Computed values

formula & symmetry & system & method & remark & result & lab value \\
\hline
scheelite-type SrMoO4 & I41/a & - & r²SCAN+rVV10 & - & shear modulus 37 GPa; Young's modulus 96 GPa & shear modulus = 36.37 GPa (298 K, Hill average from single-crystal elastic constants, ultrasonic pulse), Young's modulus = 87 GPa \\
TaAl$_{2}$SbO$_{8}$ & Imm2 & - & r²SCAN+rVV10, averaged at 300 K & - & average hole effective mass 1.64 m_e & - \\
calcium magnesium boride (CaMgB$_{4}$) & Cmmm & - & r2SCAN & - & heat of formation -0.20 eV atom⁻¹ & - \\
titanium oxide (Ti$_{4}$O) & Pmmm & - & r2SCAN & - & density 4.88 g/cm3; energy above the convex hull of competing phases 16 meV per atom; E$_{coh}$ 5.53 eV atom⁻¹; density of states at the Fermi energy 0.66 per eV per atom & - \\
Al$_{2}$BeSbAsTe & P3m1 & - & r²SCAN+rVV10 & - & K$_{0}$ 63 GPa & - \\
Zr$_{2}$Ni$_{3}$Pd$_{6}$Sn intermetallic & P6$_{3}$/mmc & - & r2SCAN & - & heat of formation -0.54 eV atom⁻¹ & - \\
GdLuSiO5 & P21/c & - & r2SCAN & the magnetic order is undecided & maximum local moment m$_{max}$ 6.86 μB; μ_0M_s 0.00 T; energy by which FM order is favored over the best competing order -1 meV per magnetic atom & - \\
bismuth zinc vanadium oxide (Bi$_{2}$ZnV$_{2}$O$_{9}$) & Cmc2$_{1}$ & - & r²SCAN+rVV10 & - & calculated band-gap energy 1.08 eV & - \\
strontium yttrium silicide (SrY$_{3}$Si$_{4}$) & Imm2 & - & r²SCAN+rVV10 & the magnetic order is undecided & maximum local moment m$_{max}$ 0.06 μB; μ_0M_s 0.04 T; abs(P(E$_{F}$)) 5 % & - \\
Sn$_{2}$NaI$_{3}$Br$_{2}$ & Cmcm & (0 0 1) facet & r2SCAN & - & γ$_{surf}$ 0.09 J/m² & - \\
LiTiWSbO8 & P-421m & - & r2SCAN & - & net magnetization 0.00 μB per atom & - \\
LiNaSbAsO$_{6}$ & R3 & - & r²SCAN+rVV10 & - & density 4.72 g/cm3; energy above the convex hull of competing phases 35 meV per atom; E$_{coh}$ 4.35 eV atom⁻¹ & - \\
Be4ThN4 & I422 & - & r2SCAN & - & density 5.36 g/cm3; energy above the convex hull of competing phases 303 meV per atom; E$_{coh}$ 5.54 eV atom⁻¹ & - \\
Ta3S2 & Aem2 & - & r2SCAN & - & density 11.00 g/cm3; energy above the convex hull of competing phases -45 meV per atom; E$_{coh}$ 6.84 eV atom⁻¹; density of states at the Fermi energy 0.07 per eV per atom & - \\
ScFe intermetallic & Pm-3m & (1 1 0) facet & r2SCAN & - & vacuum work function 3.66 eV & - \\
SbAs$_{3}$ & Cm & (4 0 -1) facet & r²SCAN+rVV10 & may be polar & γ$_{surf}$ 0.53 J/m² & - \\
Co$_{3}$NiPt$_{5}$ intermetallic & C2 & - & r2SCAN & - & atomic volume 13.6 Å^3/atom & - \\
HfMo7 & C2/m & - & r2SCAN & - & net magnetization 0.00 μB per atom & - \\
TaMnIr$_{2}$ intermetallic & P4/mmm & - & r2SCAN & - & average energy of a set of vacancies 2.04 eV & - \\
B2 IrTi & - & - & r2SCAN & - & maximum local moment m$_{max}$ 0.46 μB; μ_0M_s 0.28 T; abs(P(E$_{F}$)) 59 %; energy by which FM order is favored over the best competing order 19.7 meV per magnetic atom & - \\
scandium cobalt carbide (ScCoC) & P4$_{2}$/mmc & - & r2SCAN & - & calculated band-gap energy 0.00 eV & - \\
Y$_{2}$Zn$_{3}$ intermetallic & Cmcm & - & r2SCAN & the magnetic order is undecided & net magnetization 0.08 μB per atom & - \\
sodium lead gadolinium sulfide (NaPb$_{14}$GdS$_{16}$) & Fmm2 & - & r²SCAN+rVV10 & - & atomic volume 25.9 Å^3/atom & - \\
aluminum tungsten oxide (AlW$_{2}$O$_{6}$) & P4$_{2}$/mnm & - & SCAN & - & heat of formation -2.46 eV atom⁻¹ & - \\
HgVO3 & Pnma & - & r²SCAN+U & - & maximum local moment m$_{max}$ 0.80 μB; μ_0M_s 0.00 T; energy by which FM order is favored over the best competing order -8.2 meV per magnetic atom & - \\
Ca$_{4}$GeSi & Pmc2$_{1}$ & - & r2SCAN & - & heat of formation -0.63 eV atom⁻¹ & - \\
hafnium platinum cadmium arsenide (HfPt$_{2}$CdAs$_{2}$) & I-42d & - & HSE06 & - & calculated band-gap energy 0.00 eV & - \\
NiCu$_{2}$SiS$_{4}$ & Fmm2 & - & HSE06 & - & atomic volume 17.9 Å^3/atom & - \\
iron zirconium telluride (FeZrTe) & F-43m & (1 1 0) facet & HSE06, as a correction to r²SCAN+rVV10 & - & HSE06 ionization potential of the most stable surface 3.68 eV; depth of the HSE06 conduction band minimum below the vacuum level 1.89 eV & - \\
Co$_{10}$GeB$_{3}$ & Fm-3m & - & r2SCAN & - & maximum local moment m$_{max}$ 1.65 μB; μ_0M_s 0.99 T; abs(P(E$_{F}$)) 73 %; energy by which FM order is favored over the best competing order 54 meV per magnetic atom & - \\
In3TaTe4 & Pnma & - & r²SCAN+rVV10 & - & heat of formation -0.19 eV atom⁻¹ & - \\
copper indium selenide (CuInSe$_{2}$) & P4/m & - & r²SCAN+rVV10 & - & density 4.98 g/cm3; energy above the convex hull of competing phases 98 meV per atom; E$_{coh}$ 3.48 eV atom⁻¹ & CuInSe2 (I-42d): cohesive energy = 3.239 eV per atom (mass spectrometry); CuInSe2 (chalcopyrite, I-42d): density = 5.65 g/cm³ \\